compound  case  theory  remark  reaction energy (from the separated reactants to the adsorbed products) [eV]
Ru (0001), bare  reaction Ru(EtCp)(dmpd) → C14H19Ru* + H* (by C-H scission; Ru(EtCp)(dmpd) = (2,4-dimethylpentadienyl)(ethylcyclopentadienyl)ruthenium) at a full inhibitor layer of ethanol (bound by EtOH → C2H5O* + ½ H2; 5.7 per nm²), lateral cell area: 1.57 nm²  optB88-vdW//r2SCAN+rVV10  not checked against measurements; the inhibitors move aside, over an unknown barrier  0.69